Compound & Space group & Case & Functional & DOS near E$_F$ (about ±0.2 eV) [states/eV per atom] \\
\hline
Ta5Al2C3 & R-3m & at 4 GPa & AM05 & 0.188 \\